Calculated properties

Ru2Co in C2/c; r²SCAN; mean distance from the Co site to its 12 nearest neighbours: 2.611 Å
CoNb in P2/m; r²SCAN; mean distance from the Co site to its 12 nearest neighbours: 2.696 Å
Co5Ni in P2/m; r²SCAN; mean distance from the Co site to its 12 nearest neighbours: 2.474 Å